DFT results

[PBEsol on r²SCAN geometries] Ru [No. 194], Ge on Ru's site at the I2 stacking fault on (0001) (remark: not checked against measurements; the reference site may not be converged): E_seg at the site nearest the fault plane, negative for binding = -0.504 eV
[r²SCAN (VASP)] Si [No. 227], interstitial Ni at the intrinsic stacking fault on (111), charge state 0 (remark: not checked against measurements): defect–fault interaction energy at the energetically preferred fault site, negative if attractive = -0.328 eV
[BEEF-vdW on rescaled rev-vdW-DF2 geometries] I_Si defect 2.6 Å beneath the Si-terminated MnP-type RhSi(011) surface, lattice parameters b < a < c (remark: the same calculation in rev-vdW-DF2 missed its lab check on pure metals; reference state: a whole plane shifted sideways, so it may depend on the slab's size): ΔE_seg (this site minus the equivalent site at 4.2 Å depth) = 0.44 eV
[PBEsol on r²SCAN geometries] GaSb [No. 216], Mn on Ga's site at the intrinsic stacking fault on (111), charge state -1 (remark: not checked against measurements): dopant segregation energy at the site closest to the fault plane, taken from the side of the polar fault with the lower dopant energy, negative values meaning segregation is favored = -0.010 eV
[PBEsol on r²SCAN geometries] Al [No. 225], Zr on Al's site at the top of the slip by 1/6[11-2] on (111) (remark: not checked against measurements): E_seg at the site nearest the fault plane, negative for binding = -0.159 eV
[PBEsol on rescaled r²SCAN geometries (VASP)] AlP [No. 216], Sc on Al's site at the intrinsic stacking fault on (111), charge state 0 (remark: not checked against measurements): E_seg at the site nearest the fault plane, negative for binding = -0.071 eV
[PBEsol on r²SCAN geometries] BN [No. 216], C on N's site at the coherent twin boundary on (111), twinned by rotation, not reflection, net charge -1 (remark: not checked against measurements): dopant segregation energy at the site closest to the fault plane, taken from the side of the polar fault with the lower dopant energy, negative values meaning segregation is favored = 0.042 eV, dopant segregation energy at the most favorable site near the fault, taken from the side of the polar fault with the lower dopant energy, negative values meaning segregation is favored = -0.023 eV
[RPBE on r²SCAN geometries] Cu [Fm-3m], interstitial He at the extrinsic stacking fault on (111) (remark: not checked against measurements): defect–fault interaction energy at the energetically preferred fault site, negative if attractive = -0.045 eV
[r²SCAN] InN [No. 186], Te on N's site at the inversion domain boundary of the type IDB* on (10-10), charge state +1 (remark: not checked against measurements): E_seg at the site nearest the fault plane, negative for binding = 0.044 eV, E_seg at the most stable site near the fault, negative for binding = -0.072 eV
[PBEsol on rescaled r²SCAN geometries (VASP)] GaAs [No. 216], Mg on Ga's site at the extrinsic stacking fault on (111), charge state -1 (remark: not checked against measurements; uncertain by about 0.005 eV from the potential step across the fault): dopant segregation energy at the site closest to the fault plane, taken from the side of the polar fault with the lower dopant energy, negative values meaning segregation is favored = -0.012 eV, dopant segregation energy at the most favorable site near the fault, taken from the side of the polar fault with the lower dopant energy, negative values meaning segregation is favored = -0.022 eV
[rev-vdW-DF2] W substituting for one Sc atom in the outermost atomic layer of Sc-terminated ScSi(010), axes c < a < b (remark: this method missed its lab check on pure metals; reference state: run without spin, though it may be magnetic): ΔE_seg (this site minus the equivalent site at 4.8 Å depth) = 0.52 eV
[PBEsol on rescaled r²SCAN geometries (VASP)] SiC [No. 186], C on Si's site at the double Shockley stacking fault (6,2) on (0001), polytype 4H, Zhdanov numbers along the outward normal of the Si face, net charge 0 (remark: not checked against measurements): stacking-fault segregation energy (site closest to the fault plane, bulk k-site reference, negative if favorable) = 0.013 eV
[r²SCAN] Ta [No. 229], Al on Ta's site at the top of the slip by 1/2[1-11] on (110) (remark: not checked against measurements): E_seg at the site nearest the fault plane, negative for binding = -0.106 eV, change in fault energy per 1% of sites, estimated for a dilute random solid solution = -1.3 mJ/m²
[r²SCAN] Hf [No. 194], Sn on Hf's site at the I2 stacking fault on (0001) (remark: not checked against measurements): E_seg at the site nearest the fault plane, negative for binding = -0.458 eV
[rev-vdW-DF2] Si-terminated C49-TiSi₂(021) with one Ti atom 4.2 Å below the surface replaced by Al, axes a < c < b (remark: this method missed its lab check on pure metals; the real surface would probably be partly covered by its own adatoms; reference state: metastable, as a structure with a displaced host atom lies lower): ΔE_seg (this site minus the equivalent site at 4.5 Å depth) = 0.06 eV
[PBEsol on r²SCAN geometries] W [No. 229], Ag on W's site at the coherent twin boundary on (112) (remark: not checked against measurements): E_seg at the site nearest the fault plane, negative for binding = -0.245 eV, E_seg at the most stable site near the fault, negative for binding = -0.551 eV